Task: estimate the r2SCAN result for Ni2W4O11Te2 (I4/mmm) (remark: the magnetic order is undecided).
Answer: maximum on-site magnetic moment 0.51 μ_B, saturation magnetization 0.04 T, absolute DOS spin polarization at E$_{F}$ 21 % and energy of the lowest non-ferromagnetic order relative to the ferromagnetic state 0.0 meV per magnetic atom

Q: What does r2SCAN give for Al$_{2}$Co$_{3}$Y (No. 180)?
A: The maximum on-site magnetic moment is 1.84 μ_B, the saturation magnetization is 0.59 T and the absolute DOS spin polarization at E$_{F}$ is 44 %.

Q: What does r2SCAN+rVV10 give for Bi$_{2}$Gd$_{4}$O (No. 59)?
A: The maximum on-site magnetic moment is 7.34 μ_B, the saturation magnetization is 0.00 T, the absolute DOS spin polarization at E$_{F}$ is 0.00 % and the energy of the lowest non-ferromagnetic order relative to the ferromagnetic state is -15 meV per magnetic atom.

Task: estimate the r2SCAN result for Nb2PtSe6 (P-3m1) (remark: the magnetic order is undecided).
Answer: maximum on-site magnetic moment 0.58 μ_B, saturation magnetization 0.10 T, absolute DOS spin polarization at E$_{F}$ 63 % and energy of the lowest non-ferromagnetic order relative to the ferromagnetic state 0.0 meV per magnetic atom

Task: estimate the r2SCAN result for Ni$_{2}$Fe$_{3}$Sb$_{4}$ (No. 84).
Answer: maximum on-site magnetic moment 2.90 μ_B, saturation magnetization 0.00 T, absolute DOS spin polarization at E$_{F}$ 0.00 % and energy of the lowest non-ferromagnetic order relative to the ferromagnetic state -4.2 meV per magnetic atom

Task: estimate the r2SCAN+U+rVV10 result for NaAgNi2V2O8 (P-1).
Answer: maximum on-site magnetic moment 1.68 μ_B, saturation magnetization 0.00 T and energy of the lowest non-ferromagnetic order relative to the ferromagnetic state -26 meV per magnetic atom

Task: estimate the r2SCAN result for TcTi$_{11}$Pb$_{12}$O$_{35}$F (No. 1) (remark: the magnetic order is undecided).
Answer: maximum on-site magnetic moment 2.19 μ_B, saturation magnetization 0.06 T and energy of the lowest non-ferromagnetic order relative to the ferromagnetic state 0.0 meV per magnetic atom

Q: What does r2SCAN give for Ba3Ru8O24 (P2/m)?
A: The maximum on-site magnetic moment is 1.24 μ_B and the saturation magnetization is 0.00 T.